DFT results

| crystal | space group | functional | volume [Å³/atom] |
|---|---|---|---|
| orthorhombic Si3 Sr2 | #63 | GGA-PBEsol | 23.8 |